DFT results

formula  symmetry  case  functional  remark  result  experiment
Sn<sub>8</sub>PbSi  #82  on the lattice of Sn8GeSi  r2SCAN  -  mean distance to the nearest neighbour 2.690 Å; mean distance from the Pb site to its 4 nearest neighbours 2.841 Å  -
Hg<sub>6</sub>S<sub>2</sub>SeTe<sub>3</sub>  #156  -  M06-2X  -  calculated smallest direct gap 1.719 eV  -
MgZn<sub>2</sub>S<sub>3</sub>  #157  -  MN12-SX  -  calculated smallest direct gap 3.500 eV  -
MnFeB<sub>2</sub>  #38  -  HISS  without LO-TO splitting  top optical phonon 834 cm⁻¹  -
Hg2SiSe4  I-4  -  r2SCAN  doubtful  static permittivity 17.0  -
indium oxide  #148  +1.5% shear strain between [11-20] and [1-100]  r2SCAN  -  mean distance to the nearest neighbour 2.118 Å; shortest distance from In to its first shell of neighbours 2.099 Å; longest distance from In to its first shell of neighbours 2.345 Å  -
FeB-type titanium monosilicide  #62  -1% biaxial strain in the (001) plane  BEEF-vdW  -  density of states within about 0.2 eV of the Fermi level 0.314 states/eV per atom; energy relative to the unstrained cell 3.364 meV/atom; mean in-plane stress, positive in tension -3.375 GPa  -
TiCoGe  P-62m  +2.4% biaxial strain in the (0001) plane  PBEsol  -  lattice constant a 6.232 Å; lattice constant c 3.610 Å; density 7.360 g/cm³; mean distance to the nearest neighbour 2.449 Å; shortest distance from Ti to its first shell of neighbours 2.593 Å; longest distance from Ti to its first shell of neighbours 3.223 Å  unstrained TiCoGe (Fe2P type, P-62m): a = 6.222, c = 3.728 Å
RuAgGaAl  #216  -  MACE-MPA-0 (machine-learned potential)  -  shear modulus (Hill average) 41.42 GPa; Young's modulus (Hill average) 113.0 GPa; elastic constant C11 171.1 GPa; elastic constant C12 122.8 GPa; elastic constant C44 59.44 GPa; Poisson's ratio (Hill average) 0.364  -
ordered RhBiSe<sub>0.75</sub>S<sub>0.25</sub>  #146  +1.6% uniaxial strain along [11-20], other dimensions held  r2SCAN  -  mean distance to the nearest neighbour 2.590 Å; shortest distance from Se to its first shell of neighbours 2.555 Å; longest distance from Se to its first shell of neighbours 2.759 Å  -
Sc<sub>2</sub>FeCuCo<sub>4</sub>C<sub>2</sub>  #139  at 2 GPa  PBEsol  -  calculated band gap 0.00 eV  -
SrSiTeO<sub>6</sub>  #188  -  r2SCAN  -  static permittivity 8.3  -